First-principles data

Calculations on BaCo3(P2O7)2 [No. 14] with r2SCAN+U yield a formation energy of -2.40 eV per atom.

Calculations on CoRhZrTe6 [No. 6] with r2SCAN+rVV10 yield a formation energy of -0.55 eV per atom.